First-principles data

zinc-blende GaAs, Ta_Ga defect, charge +1, spin 1/2, about D2d symmetry, nucleus: Ga with 4 As at 2.45 to 2.50 Å, 4.04 Å from the atom with the most spin, mean of 4 alike by DFT-HSE06 (remark: the isotropic part lacks core polarization) → gallium-69 contact hyperfine constant 3.73 MHz, axial hyperfine coupling constant b of ⁶⁹Ga (with A∥ = a + 2b) -0.81 MHz
CdF₂(111) surface, reaction Cd(py)* + 2 F* → Cd vacancy + CdF2(py)(g) (py = pyridine) at a top Cd atom (originally bonded to 7 F), surface area of 1.50 nm² per cell by ωB97M-V//r²SCAN+rVV10 (remark: not checked against measurements) → E_des of the etch product 4.75 eV
gaseous BMe2Ph, name: dimethyl(phenyl)borane by ωB97X-D3(BJ) → zero-point vibrational energy (ZPVE) 4.615 eV
bare Ir(111) slab, intact adsorbed (1,5-cyclooctadiene)(ethylcyclopentadienyl)iridium, at a coverage of 0.63/nm² by r²SCAN on r²SCAN+rVV10 geometries (remark: partly dissociated, with a bond stretched by over 18%) → work function of the adsorbate-covered surface 4.16 eV
beryllium- and titanium-codoped wurtzite AlN, with 4.17% and 4.17% of cation sites occupied, respectively, fully relaxed, single Al₄₄Be₂Ti₂N₄₈ SQS by DFT-HSE06 (remark: this method missed its lab check) → computed VBM–CBM gap (counting any defect levels) 4.5 eV
F-covered Au(111) (0.9 F atoms per nm² on the terrace), etch step *AuF + *F → AuF2(g) (the Au is an adatom, and takes F from the terrace), surface area of 1.16 nm² per cell by r²SCAN+rVV10 (remark: the open-shell product is less sure) → ZPVE correction to the reaction energy to the isolated products 0.00 eV
cubic ordered Mg₀.₂₅Zn₀.₇₅Se [P4̄3m], Sb_Se defect, alloy with an ordered atomic arrangement by DD-RSH-CAM (remark: this method missed its lab check on levels) → PL band width W(300 K) for electron capture by the 0 state 0.41 eV
alpha-Al₂O₃ [R3̄c], Hf_Al–Hf_Al center, charge -1, spin 1/2, about Ci symmetry, nucleus: Al with 6 O at 1.85 to 1.99 Å, 3.57 Å from the atom with the most spin, mean of 2 alike by r²SCAN on HSE06 geometries (remark: the isotropic part lacks core polarization) → ²⁷Al isotropic hyperfine coupling constant 9.20 MHz, ²⁷Al anisotropic hyperfine constant b (A∥ = a + 2b) 0.59 MHz
Ga on As's site near the interface of Al2O3 on In0.5Ga0.5As(110), 9.1 Å into the In0.5Ga0.5As from interface 2, the lower (110) face of In0.5Ga0.5As against Al2O3, at a site bonded to 2 Ga + 2 In by DFT-HSE06 (remark: one site in one model; this method missed its lab check) → thermodynamic charge-state transition energy (-1/-2) measured from the valence band top of amorphous Al₂O₃ 3.89 eV, depth of the (-1/-2) defect level below the conduction band edge of amorphous Al₂O₃ 1.54 eV
monoclinic HfO2 [P21/c], S on O's site next to W on Hf's site, charge +1, spin 1/2, on the O site with 4 Hf at a mean 2.20 Å, about C1 symmetry, nucleus: S with 1 W at 2.27 Å and 3 Hf at 2.44 to 2.50 Å, part of the defect, 2.27 Å from the atom with the most spin by DFT-HSE06 (remark: the isotropic part lacks core polarization) → smallest-magnitude principal component of A(³³S) -1.74 MHz, principal component of A(³³S) with the second-largest magnitude -9.06 MHz, sulfur-33 hyperfine interaction principal value of greatest magnitude -11.9 MHz
amorphous In-Ga oxide (In:Ga = 2:1), O atom (bonded to 2 In and 1 Ga; 3.50 Å from the defect) at an O vacancy holding two H (charge 0; as two H on metals; the missing O was bonded to 4 In; nearest metals In at 2.2 Å, In at 2.2 Å, In at 2.3 Å, In at 2.4 Å and Ga at 3.7 Å) by HSE06 on r²SCAN geometries (remark: such values missed their lab check; a learned potential made the glass) → ¹⁷O NMR quadrupolar coupling parameter C_Q 5.85 MHz
diamond cubic Si [Fd-3m], Bi on Si's site next to S on Si's site, in its lowest form at each charge by DD-r²SCAN → lowest diagonal component of the elastic dipole tensor in its principal axes, for charge state +1 and a Fermi level at the valence band edge (positive if it swells the crystal) 4.0 eV, intermediate principal value of the elastic dipole tensor (positive = expansive) for charge state +1, Fermi level at the VBM 4.0 eV, largest eigenvalue of the defect force-dipole tensor at charge +1, with the Fermi level at the valence band edge (positive when the defect expands the lattice) 16.9 eV
gallium zinc oxide (amorphous, 1 Ga per 1 Zn), O atom (bonded to 1 Ga and 2 Zn at 1.83 to 1.98 Å), melt-quench model no. 3, without defects by DFT-r2SCAN (remark: such values missed their lab check; a learned potential made the glass) → ¹⁷O NMR quadrupolar coupling parameter C_Q 3.21 MHz, EFG tensor asymmetry 0.72
amorphous mixed oxide of indium, gallium and zinc in the atomic proportions 1:3:6, Ga atom (bonded to 4 O; 3.26 Å from the defect) at interstitial H (charge +1; as a hydroxyl; nearest metals Ga at 2.4 Å, Zn at 2.6 Å, Zn at 2.6 Å, Ga at 2.8 Å and Zn at 3.1 Å) by DFT-r2SCAN (remark: such values missed their lab check; a learned potential made the glass) → ⁷¹Ga quadrupole coupling constant (C_Q) 13.2 MHz, EFG tensor asymmetry 0.73
m-ZrO₂, C_O–N_O center, charge +2, spin 1/2, on the O site with 3 Zr at a mean 2.09 Å and the O site with 3 Zr at a mean 2.09 Å, about C1 symmetry, nucleus: Zr with 6 O at 2.04 to 2.29 Å and 1 C at 2.41 Å, 2.41 Å from the atom with the most spin by PBEsol on HSE06 geometries (remark: hardly checked against measurements for such a metal; much of the isotropic part may be the PAW potential's error; the isotropic part is numerically unsure by about 3 MHz; the orbital term is left out, and may be large; the isotropic part lacks core polarization) → a_iso(⁹¹Zr) -17.9 MHz
hafnium-doped wurtzite Zn₀.₆₇Mg₀.₃₃O (4.17% of the cation sites) with 4.17% compensating cation vacancies, cell relaxed to zero stress, single Zn₂₈Mg₁₆Hf₂O₄₈ SQS, all units switched together via the layered hexagonal phase by DFT (LDA) (remark: the same calculation in r2SCAN+rVV10 missed its lab check; real films switch at far lower fields) → E_c (intrinsic, max. path slope, forward) 5.5 MV/cm, intrinsic coercive field from the maximum slope of the switching path, backward 6.0 MV/cm
one In adatom at the triangular-microfaceted B step of the Hf(0001) surface by DFT-PBEsol (remark: the same calculation in r2SCAN+rVV10 missed its lab check on metal adatoms) → E_ad at the lower side of the step edge (isolated-atom reference, negative = stable) -3.766 eV
polar orthorhombic (Pca21) ZrO2 with Sr on 3.12% of the cation sites, compensating vacancies on 1.56% of the O sites and uncompensated vacancies on 3.12% of the O sites, stress-free, one quasi-random Zr31SrO61 cell, uniform polarization reversal through the tetragonal structure by DFT-r2SCAN (remark: the same calculation in r2SCAN+rVV10 missed its lab check; real films switch at far lower fields) → E_c (intrinsic, max. path slope, forward) 7.4 MV/cm, intrinsic coercive field from the maximum slope of the switching path, backward 2.9 MV/cm
MgAl2O4 spinel [Fd-3m], Sr on Mg's site by DFT-r2SCAN → Bader charge on Sr for defect charge state q = 0 1.55 e
substitutional Mg on the W site in amorphous WSi₂, site-averaged by DFT-r2SCAN (remark: not checked against measurements; a learned potential made the glass; other atoms move most in some hops; sites were chosen for an easy hop of the host's atom) → activation barrier for a jump into an adjacent vacant W site 0.83 eV
bixbyite In₂O₃ [Ia3̄], Cd_In defect, In site surrounded by 6 O atoms averaging 2.19 Å away, m_tot(q = 0) = 1 μB, m_tot(q = -1) = 0 μB by DFT-r2SCAN (remark: such barriers missed their lab check, and real ones can be far lower) → classical activation energy for electron capture at charge 0, from the CC diagram 0.13 eV
one Mn interstitial in organosilicate glass (SiCOH) with one CH3 per Si, defect charge +1, E_F at mid-gap, mean over cells (lowest-energy site in each) by r²SCAN+rVV10 on r²SCAN geometries (remark: not checked against measurements; the glass is a bond-switching model) → heat of solution relative to bulk Mn 2.27 eV, solution energy with a gas-phase Mn atom as reference -1.18 eV
Y–O bond scission in Y(OH)F(H₂O)-OY(OH)₂(H₂O), a molecular model of Y₂O₃, via acidic hydrolysis with H₃O⁺ in water, 3 more waters included explicitly, 1 mol dm⁻³ etchant, proceeds by hydrolysis by ωB97M-V/C-PCM//B3LYP-D4 (remark: this method missed its lab check; includes the metal's uptake of water; the metal may hold too few waters; forms with a further bridge, which can be much lower, were left out) → G_rel of the reactant complex (RC) at 25 °C, with the infinitely separated reactants set to zero -196.4 kJ mol⁻¹, free energy barrier to Y–O bond breaking measured from the isolated reactants at 25 °C -131.0 kJ mol⁻¹, free energy of the product complex with respect to the isolated reactants at 25 °C -141.5 kJ mol⁻¹
m-HfO₂(010) with TiN(001) top and bottom electrodes, Ti atom (bonded to 5 N at 2.05 to 2.12 Å; 2.3 Å from the defect's centre; in the electrode's outer plane) at an O vacancy (2.2 Å into the monoclinic HfO2(010) from the electrode's outer plane) in a stack by PBEsol ΔSCF on r²SCAN geometries (remark: atoms' shifts narrowly missed their lab check; one small model of the interface; the stack has a lower, rebuilt form) → Ti 2p chemical shift relative to the same atom in the absence of the defect -0.19 eV, Ti 2p core-level shift in the initial-state approximation, with respect to the same atom in the absence of the defect -0.24 eV, final-state component of the Ti 2p CLS vs. the same atom in the defect-free cell 0.05 eV